Computed values

An O atom (bonded to 1 Ga and 2 Zn; 3.34 Å from the defect) (the higher in coupling of 2 such) at interstitial H (charge +1; as a hydroxyl; nearest metals Zn at 2.4 Å, Ga at 2.5 Å, Zn at 2.6 Å, Zn at 2.6 Å and Zn at 2.8 Å) in a-GaZnO (Ga:Zn = 1:5) was studied in r2SCAN (remark: such values missed their lab check; a learned potential made the glass; includes a lasting rearrangement of the glass), where its ¹⁷O C_Q equals 4.88 MHz and its EFG asymmetry parameter η equals 0.55.
Within LAK on r2SCAN geometries, an O atom (bonded to 3 In and 1 Zn; 3.35 Å from the defect) at an O vacancy (charge 0; the missing O was bonded to 1 In, 1 Ga and 2 Zn; nearest metals Ga at 1.7 Å, Zn at 2.0 Å, In at 2.4 Å, Zn at 2.5 Å and Ga at 3.2 Å) in amorphous In-Ga-Zn oxide (In:Ga:Zn = 3:2:1) (remark: such values missed their lab check; a learned potential made the glass) is found to have a ¹⁷O C_Q of -2.17 MHz.
An O atom (bonded to 3 In and 1 Ga at 1.88 to 2.30 Å) in amorphous In-Ga oxide (In:Ga = 2:1) (defect-free, quenched sample 5) was studied in r2SCAN (remark: such values missed their lab check; a learned potential made the glass), where its ¹⁷O C_Q equals 2.02 MHz and its EFG asymmetry parameter η equals 0.84.
An O atom (bonded to 1 Ga and 2 Zn; 3.26 Å from the defect) at an O vacancy holding one H (charge -1; as H on metal; the missing O was bonded to 1 Ga and 3 Zn; nearest metals Zn at 1.7 Å, Ga at 1.7 Å, Zn at 1.8 Å, Zn at 2.1 Å and Zn at 3.7 Å) in a-GaZnO (Ga:Zn = 1:1) was studied in r2SCAN (remark: such values missed their lab check; a learned potential made the glass; it may ionize in a larger cell; metals trap two of the electrons), where its ¹⁷O C_Q equals 2.25 MHz and its EFG asymmetry parameter η equals 0.67.
An O atom (bonded to 3 Ga; 2.47 Å from the defect) at an O vacancy with one H 2.1 Å away (charge -1; as H on metal; the missing O was bonded to 3 Ga; the metals nearest to the vacant site are Ga at 1.5 Å, Ga at 1.7 Å, Ga at 2.5 Å, Ga at 3.5 Å and Zn at 3.5 Å) in a-GaZnO (Ga:Zn = 5:1) was studied in r2SCAN (remark: such values missed their lab check; a learned potential made the glass; metals trap two of the electrons; the sign means little, as η is near 1), where its ¹⁷O C_Q equals 3.46 MHz and its EFG asymmetry parameter η equals 0.98.
An O atom (bonded to 1 In and 2 Ga; 3.48 Å from the defect) (the higher in coupling of 2 such) at an O vacancy (charge 0; the missing O was bonded to 3 Ga; nearest metals Ga at 1.6 Å, Ga at 2.0 Å, Ga at 2.1 Å, In at 3.3 Å and Ga at 3.4 Å) in a-InGaO (In:Ga = 1:2) was studied in LAK on r2SCAN geometries (remark: such values missed their lab check; a learned potential made the glass; includes a lasting rearrangement of the glass), where its ¹⁷O C_Q equals 3.90 MHz.
Within r2SCAN, an O atom (bonded to 1 In, 1 Ga and 2 Zn at 1.92 to 2.23 Å) in amorphous InGaZnO_x (In/Ga/Zn molar ratio 1/3/6) (defect-free, quenched sample 5) (remark: such values missed their lab check; a learned potential made the glass) is found to have a ¹⁷O C_Q of 3.10 MHz and an EFG asymmetry parameter η of 0.50.
Within LAK on r2SCAN geometries, an O atom (bonded to 3 In and 1 Zn; 3.74 Å from the defect) at interstitial H (charge -1; as a hydroxyl; nearest metals Ga at 2.3 Å, Ga at 2.4 Å, In at 2.8 Å, In at 2.8 Å and Zn at 2.9 Å) in amorphous InGaZnO_x (In/Ga/Zn molar ratio 1/1/2) (remark: such values missed their lab check; a learned potential made the glass; it may ionize in a larger cell; metals trap two of the electrons, and in HSE06 such forms are almost never as stable as charge +1; includes a lasting rearrangement of the glass; the sign means little, as η is near 1) is found to have a ¹⁷O C_Q of -2.34 MHz.
An O atom (bonded to 2 In and 1 Ga; 3.76 Å from the defect) at an O vacancy (charge +2; the missing O was bonded to 2 Ga and 1 Zn; nearest metals Ga at 1.9 Å, Zn at 2.1 Å, Ga at 2.6 Å, Ga at 3.4 Å and Ga at 3.4 Å) in amorphous InGaZnO_x (In/Ga/Zn molar ratio 1/4/1) was studied in LAK on r2SCAN geometries (remark: such values missed their lab check; a learned potential made the glass; includes a lasting rearrangement of the glass), where its ¹⁷O C_Q equals 4.74 MHz.
Within HSE06 on r2SCAN geometries, an O atom (bonded to 3 In; 3.34 Å from the defect) at two interstitial H from a split H2 (charge 0; as one H on metal and a hydroxyl; the metals nearest to either H are Zn at 1.7 Å, Zn at 1.8 Å, In at 2.7 Å, Zn at 2.7 Å and Zn at 2.7 Å) in amorphous In-Ga-Zn oxide (In:Ga:Zn = 5:1:6) (remark: such values missed their lab check; a learned potential made the glass) is found to have a ¹⁷O C_Q of 5.86 MHz.
An O atom (bonded to 3 In and 1 Zn; 2.58 Å from the defect) at an O vacancy (charge +2; the missing O was bonded to 4 In; nearest metals In at 2.1 Å, In at 2.2 Å, In at 2.5 Å, In at 2.6 Å and Zn at 3.4 Å) in amorphous InGaZnO_x (In/Ga/Zn molar ratio 10/1/1) was studied in HSE06 on r2SCAN geometries (remark: such values missed their lab check; a learned potential made the glass; the sign means little, as η is near 1), where its ¹⁷O C_Q equals 2.72 MHz.
Within r2SCAN, an O atom (bonded to 3 Ga at 1.85 to 1.94 Å) in a-InGaO (In:Ga = 1:5) (defect-free, quenched sample 3) (remark: such values missed their lab check; a learned potential made the glass) is found to have a ¹⁷O C_Q of 6.15 MHz and an EFG asymmetry parameter η of 0.42.